Calculated properties

crystal, system, theory, remark, result
reaction Al(acac)(CH3)* → Al(acac)* + CH3* on Rh(211), acac: acetylacetonate, RPBE//rev-vdW-DF2, this method puts whole depositions too far uphill, reaction energy at infinite separation of the adsorbed species -0.52 eV
a-TiO2 with a surface OH coverage of 4.1 per nm², "reaction O-H* + HfCl4 → O-HfCl3* + HCl, simulation cell cross-section 1.46 nm²", HSE06-D3(BJ)//r²SCAN+rVV10, not checked against measurements; one patch of a glass that a learned potential made, "ΔE, separated reactants → adsorbed products -1.86 eV; ΔEr for non-interacting reactants going to non-interacting products -1.35 eV; energy of desorption of the volatile product 0.50 eV"
amorphous Hf2Si2O5N2, "reaction Si-N + NH3 → Si-NH2 + H-N of one molecule with one Si-N bond, at one 1.78 Å bond picked for a low transition state, with the attacked Si bonded to 2 O and 2 N, and the leaving N to 1 Si and 3 Hf at angles of 98°, 112° and 136° to the bond", r²SCAN+rVV10, this method missed its lab check on reaction energies; a learned potential made the glass; other bonds change too; the search is unsure in glasses with a metal, "ΔE_rxn (vs. free molecule + empty glass, negative = favourable) -0.44 eV"
"elementary step *SiI3N(C(CH3)(NCH(CH3)2))(CH(CH3)2) → *iPr-amd + *SiI3 on δ-Ni2Si(100) (Ni-terminated, axes b < a < c)", "iPr-amd: N,N'-diisopropylacetamidinate", optB88-vdW//rev-vdW-DF2, "not checked against measurements; a lower, chelated state may have been missed", reaction energy at infinite separation of the adsorbed species -1.86 eV
adsorbate-free β-Ga2O3(010), "ligand transfer O* + MoF6 → O-MoF5* + F*, which hands F to a top Ga atom (originally bonded to 3 O), 1.37 nm^2 surface supercell", HSE06-D3(BJ)//r²SCAN+rVV10, "not checked against measurements; the surface is metastable, as it has a lower form", energy of the product relative to the separated reactants -2.47 eV
silicon-rich hydrogenated amorphous silicon nitride (SiN:H) with 13% H (modelled as Si52N56H16), "reaction Si-N + HF → Si-F + H-N of one molecule with one Si-N bond, at one 1.78 Å bond picked for a low transition state, with the attacked Si bonded to 3 N and 1 Si, and the leaving N to 3 Si at angles of 103° and 113° to the bond", PBE0-D3(BJ) on r²SCAN+rVV10 geometries, the same calculation in r2SCAN+rVV10 missed its lab check on reaction energies; the glass is a bond-switching model; the attacked bond doesn't fully break, "ΔE_rxn (vs. free molecule + empty glass, negative = favourable) -1.37 eV"
a-Al2O3 with a surface OH coverage of 7.2 per nm², "reaction WF6 → WF5* + F* at a full inhibitor layer of bis(dimethylamino)dimethylsilane (bound by SiMe2(NMe2)2 + H* → SiC4H12N* + C2H7N; 1.8 per nm²), simulation cell cross-section 1.11 nm²", rev-vdW-DF2//r²SCAN+rVV10, "not checked against measurements; a product has no bond to the surface, and might desorb; a surface atom is drawn up, over an unknown barrier; one patch of a glass that a learned potential made; other bonds change too; the slab has a lower form", "ΔE, separated reactants → adsorbed products -1.97 eV"
CH3C(O)CHO* dissociation to CH3C(O)CO* + H* at the (111) surface of copper, -, RPBE//rev-vdW-DF2, not checked against measurements, reaction energy at infinite separation of the adsorbed species 0.35 eV
elementary step *SiHCl → *SiCl + *H on tetragonal-phase MoSi2(110) with mixed Mo/Si termination, -, RPBE//rev-vdW-DF2, not checked against measurements, reaction energy at infinite separation of the adsorbed species 0.07 eV
CH3OH* dissociation to CH3O* + H* at the (111) surface of iridium, -, rev-vdW-DF2, not checked against measurements, reaction energy at infinite separation of the adsorbed species 0.16 eV
the reaction C2* → 2 C* on Si-terminated tetragonal WSi2(112), -, RPBE//rev-vdW-DF2, not checked against measurements; the surface itself rearranges, reaction energy at infinite separation of the adsorbed species 0.31 eV
"hydrogen-passivated (2×1) reconstruction of the silicon (001) surface, outside the reaction site", "reaction Si2H6(g) → SiH3* + SiH3* (dissociative adsorption; SiH3 goes to the Sb atom and SiH3 to the Si atom) at the two atoms of one dimer (bare Si and bare Sb), periodic surface cell, 2.36 nm²", rev-vdW-DF2//r²SCAN+rVV10, not checked against measurements; other bonds change too; the surface rearranged as it relaxed, E(product) − E(separated reactants) -0.39 eV
the reaction Ru(Me-amd)* + H* → Ru* + HMe-amd* on Ru(10-15), "HMe-amd: N,N'-dimethylacetamidine, Me-amd: N,N'-dimethylacetamidinate", RPBE//rev-vdW-DF2, this method puts whole depositions too far uphill, reaction energy at infinite separation of the adsorbed species 0.45 eV
decomposition of adsorbed CH3C to adsorbed CH3 and adsorbed atomic carbon on the W(110) surface, -, RPBE//rev-vdW-DF2, not checked against measurements, reaction energy at infinite separation of the adsorbed species 0.34 eV
α-cristobalite SiO2(101) with 4.9 single Si-OH groups per nm², "reaction O-SiH2(NEt2)* → O-SiH3* + EtN=CHMe (β-hydride elimination; following O-H* + SiH2(NEt2)2 → O-SiH2(NEt2)* + HNEt2; the grafted Si is bonded to one O of the surface), periodic surface cell, 1.63 nm²", HSE06-D3(BJ)//r²SCAN+rVV10, not checked against measurements, "E_rxn to fully separated products 2.17 eV; reaction energy to separated products at the most favourable site found 2.12 eV; ΔE_rxn (adsorbed products, before desorption) 1.39 eV; energy required to desorb the gaseous product 0.78 eV"
the reaction AlI2* → AlI* + I* on Al/Co-terminated CoAl(110), -, optB88-vdW//rev-vdW-DF2, this method puts whole depositions too far uphill; a bond is so stretched that an adsorbate may be little more than its pieces, reaction energy at infinite separation of the adsorbed species -0.17 eV